Q: What does DFT (r2SCAN) give for the neutral V_Hf defect in Mg₃HfPd₄ in I4/mmm (32-atom supercell, referenced to the pure elements)?
A: The E_f is 2.45 eV.

Q: What does hybrid DFT (HSE06) give for a neutral C interstitial in Fe6Co in R-3m (28-atom cell, Co-rich) (remark: doubtful: it includes the strain energy of another functional's geometry)?
A: The E_f is 2.05 eV.